formula  space group  case  theory  remark  result  measured
zinc-blende SiGe  F-43m  -  PBEsol0  -  theoretical smallest direct gap 2.970 eV  -
cubic HfNi2  Fd-3m  keeping the HfW2 lattice  PBEsol  doubtful  density of states within about 0.2 eV of the Fermi level 0.726 states/eV per atom  -
trigonal LaYSc2O6  P-3m1  -1.5% biaxial strain parallel to (0001)  PBE  -  theoretical smallest direct gap 3.242 eV  -
rhombohedral GeSi7  R3m  -  GFN1-xTB (tight binding)  -  theoretical smallest direct gap 0.986 eV  -
monoclinic Ga7SbAs8  Pm  -  r2SCAN  -  mean distance from the Sb site to its 4 nearest neighbours 2.781 Å  -
spinel CdCr2S4  Fd-3m  -0.5% biaxial strain in the (001) plane  HSE06  -  theoretical band gap 1.9 eV  unstrained CdCr2S4 (spinel, Fd-3m): optical gap 1.57 eV (optical measurements)
monoclinic Sn3GeSi2N8  Pm  +0.75% biaxial strain parallel to (100)  PBEsol  -  theoretical band gap 1.2 eV  -
Sc2CS  P3m1  -  PET-OMAD-S (machine-learned potential)  without LO-TO splitting  highest zone-center phonon frequency 647 cm⁻¹  -